Simulation summary

* Ni3AgSn2Bi (space group Cm), (010) surface, 4.2 Å film: r2SCAN+rVV10 (remark: doubtful: it includes the strain energy of another functional's geometry) surface energy 1.1 J/m2
* InAl₂Sb₃ (space group Imm2, No. 44), (010) surface, 20.0 Å thick film: PET-OMat-S (machine-learned potential) surface energy 0.5 J/m2
* InB₄Sb₅ (space group Imm2, No. 44), (100) surface, 5.6 Å thick film: PBEsol surface energy 0.5 J/m2
* Ag₂TeI₄ (space group I4/m, No. 87), (100) surface, 4.0 Å thick film: LDA (remark: doubtful: it includes the strain energy of another functional's geometry) surface energy 0.3 J/m2
* RbSrCl₂Br (space group P4/mbm, No. 127), (101) surface, 4.7 Å thick film: LDA (remark: doubtful: it includes the strain energy of another functional's geometry) surface energy 0.4 J/m2
* ZnGeO3 (space group Pnma), (100) surface, 10.1 Å film: rigid-ion Morse (force field) surface energy 1.7 J/m2
* Hf₆SnC (space group R3̄, No. 148), (112̄0) surface, 4.2 Å thick film: PBEsol surface energy 2.0 J/m2
* VHfTaC3 (space group I4mm), (100) surface, 6.3 Å film: PET-MAD-S 1.6 (machine-learned potential) surface energy 3.4 J/m2
* TiNbO₄ (space group I4₁md, No. 109), (110) surface, 7.1 Å thick film: SevenNet-l3i5 (machine-learned potential) surface energy 0.8 J/m2
* Mn₂GaGe (space group I4mm, No. 107), (110) surface, 5.7 Å thick film: HSE03 (remark: doubtful: it includes the strain energy of another functional's geometry) surface energy 0.9 J/m2
* SrAuGa₂Sn (space group Imm2, No. 44), (100) surface, 8.7 Å thick film: PET-MAD-S 1.6 (machine-learned potential) surface energy 0.7 J/m2
* PdAg (space group P-6m2), (11-20) surface, 8.4 Å film: BLYP (remark: doubtful: it includes the strain energy of another functional's geometry) surface energy 0.8 J/m2
* Cu₈Ge (space group I4/mmm, No. 139), (100) surface, 11.4 Å thick film: HSE06 (remark: doubtful: it includes the strain energy of another functional's geometry) surface energy 1.4 J/m2
* ordered PbS₀.₂₅Se₀.₂₅Te₀.₅ (space group C2/m, No. 12), (010) surface, 6.6 Å thick film: r2SCAN surface energy 0.5 J/m2
* LaZnAl (space group C2/m, No. 12), (100) surface, 7.6 Å thick film: HSE06 (remark: doubtful: it includes the strain energy of another functional's geometry) surface energy 1.3 J/m2
* Ag₂SO₃ (space group P2₁/c, No. 14), (001) surface, 14.1 Å thick film: rVV10 (remark: doubtful: it includes the strain energy of another functional's geometry) surface energy 0.5 J/m2